Simulation summary

Task: estimate the DFT (r2SCAN) result for a Sr-on-Hf substitution in orthorhombic HfO2 (Pca21) (spin-polarized, total moment 1 μB at charge state +1 and 0 μB at charge state 0) (remark: the same atoms are lower as another defect; from an extrapolated curve; such values missed their lab check).
Answer: relaxation energy (charge +1, from the geometry of charge 0) 0.80 eV and Huang Rhys factor (charge +1, from the geometry of charge 0) 24